First-principles data

| compound | theory | spacing [Å] |
|---|---|---|
| Ir(001) on top of wurtzite-structured ZnO(11−20) | r2SCAN+rVV10 | 1.97 |